DFT results

## V_O in an Ru(0001)/a-SiO2/Ru(0001) stack with 1.1 extra O atoms per nm², within the amorphous SiO2 layer, d = 3.8 Å from the electrode's outermost plane, interface 1, 2 Si neighbours, 10.5×10¹³ cm^-2
r2SCAN meta-GGA results
remark: one site in one model
number of Bader electrons that the electrode gains from the defect: -0.02
shortest distance across the vacancy, Si-Si: 2.49 Å

## interstitial F in a stack of orthorhombic Hf0.5Zr0.5O2 between TiN(111) electrodes with 5.6 more O per nm², interface 1, 2.4 Å from the electrode's surface plane, 6.3×10¹³ /cm²
DFT (PBEsol) results
remark: one site in one model
number of Bader electrons that the electrode gains from the defect: -0.33
Bader charge of the F atom: -0.78 e

## interstitial F in a stack of amorphous HfO2 between TiN(001) electrodes, 1.7 Å from the electrode's outer plane at interface 1, 8.6×10¹³ per cm²
LAK results
remark: one site in one model
number of Bader electrons that the electrode gains from the defect: -0.49
Bader charge of the F atom: -0.80 e

## an O vacancy in a stack of amorphous HfO2 between TaN(001) electrodes, 3.8 Å from the electrode's outer plane at interface 1, in the amorphous HfO2, at a site bonded to 3 Hf, 8.0×10¹³ per cm²
HSE06 hybrid DFT results
remark: one site in one model
number of Bader electrons that the electrode gains from the defect: 0.01
shortest distance across the vacancy, Hf-Hf: 3.09 Å

## H on O's site in a stack of orthorhombic Hf0.5Zr0.5O2 between W(001) electrodes with 6.0 more O per nm², 1.2 Å from the outermost atomic plane of the electrode at interface 1, coordinated by 1 W and 2 Zr, 7.5×10¹³ cm⁻²
HSE06 hybrid DFT results
remark: one site in one model; the defect moves or rebonds away from this site; includes another atom's leaving its site
number of Bader electrons that the electrode gains from the defect: 0.49
Bader charge of the H atom: -0.51 e

## extra H atom at an interstitial site in a stack of monoclinic HfO2(010) between Mo(110) electrodes, interface 1, 1.2 Å from the electrode's surface plane, 9.4×10¹³ /cm²
LAK results
remark: one site in one model
number of Bader electrons that the electrode gains from the defect: -0.43
Bader charge of the H atom: -0.60 e

## N_i in the Mo(110)/a-Al2O3/Mo(110) stack with 6.2 excess O per nm², interface 1, 1.3 Å from the electrode's surface plane, 8.9×10¹³ /cm²
LAK results
remark: one site in one model; the defect moves or rebonds away from this site
number of Bader electrons that the electrode gains from the defect: -1.23
Bader charge of the N atom: -1.61 e

## F_O in a stack of (001)-oriented m-HfO2 between (001)-oriented TaC electrodes, 2.1 Å from the outermost atomic plane of the electrode at interface 1, coordinated by 2 Hf and 1 Ta, 7.5×10¹³ cm⁻²
DFT (PBEsol) results
remark: one site in one model; only metastable here
number of Bader electrons that the electrode gains from the defect: 0.32
Bader charge of the F atom: -0.80 e

## Ta on Si's site in a stack of amorphous SiO2 between TaN(001) electrodes with 4.0 more O per nm², 2.2 Å off the electrode's outermost plane at interface 1, site: 4 O, 8.0×10¹³ per cm²
r2SCAN meta-GGA results
remark: one site in one model; the defect moves or rebonds away from this site; includes another atom's leaving its site
number of Bader electrons that the electrode gains from the defect: 0.53
length of the Ta atom's shortest bond, to O: 1.86 Å
Bader charge of the Ta atom: 2.97 e

## Al on Si's site in a stack of amorphous SiO2 between TiN(001) electrodes with 1.7 more O per nm², 2.1 Å from the outermost atomic plane of the electrode at interface 1, coordinated by 1 N and 3 O, 8.6×10¹³ cm⁻²
r2SCAN meta-GGA results
remark: one site in one model
number of Bader electrons that the electrode gains from the defect: -0.57
length of the Al atom's shortest bond, to O: 1.71 Å
Bader charge of the Al atom: 2.56 e

## H interstitial in an electrode/dielectric/electrode stack of amorphous Ta2O5 between TiN(001), interface 1, 1.1 Å from the electrode's surface plane, 8.6×10¹³ /cm²
DFT (PBEsol) results
remark: one site in one model
number of Bader electrons that the electrode gains from the defect: 0.34
Bader charge of the H atom: 0.42 e

## H substituting for O in a stack of amorphous HfO2 sandwiched between W(110) electrodes, with 6.2 nm⁻² of excess O, 1.3 Å from the outermost atomic plane of the electrode at interface 1, coordinated by 1 Hf and 2 W, 8.8×10¹³ cm⁻²
LAK results
remark: one site in one model
number of Bader electrons that the electrode gains from the defect: 0.54
Bader charge of the H atom: -0.59 e

## N on O's site in a stack of monoclinic ZrO2(010) between TiN(001) electrodes, 3.4 Å from the electrode's outer plane at interface 1, in the monoclinic ZrO2, at a site bonded to 1 Ti + 2 Zr, 9.2×10¹³ per cm²
LAK results
remark: one site in one model; the defect moves or rebonds away from this site
number of Bader electrons that the electrode gains from the defect: -0.35
Bader charge of the N atom: -1.70 e

## F on O's site in a stack of amorphous Al2O3 between Pt(111) electrodes, 2.5 Å from the electrode's outer plane at interface 1, at a site bonded to 2 Al + 1 Pt, 9.9×10¹³ per cm²
DFT (PBEsol) results
remark: one site in one model
number of Bader electrons that the electrode gains from the defect: 0.39
Bader charge of the F atom: -0.92 e

## extra O atom at an interstitial site in an Pt(111)/a-SiO2/Pt(111) sandwich, interface 2, 1.0 Å from the electrode's surface plane, 9.9×10¹³ /cm²
r2SCAN meta-GGA results
remark: one site in one model
number of Bader electrons that the electrode gains from the defect: -0.73
length of the O atom's shortest bond, to Pt: 2 Å
Bader charge of the O atom: -0.75 e

## F on O's site in a stack of amorphous Al2O3 between Ru(0001) electrodes, 2.4 Å from the electrode's outer plane at interface 1, at a site bonded to 2 Al + 1 Ru, 10.5×10¹³ per cm²
LAK results
remark: one site in one model
number of Bader electrons that the electrode gains from the defect: 0.53
Bader charge of the F atom: -0.95 e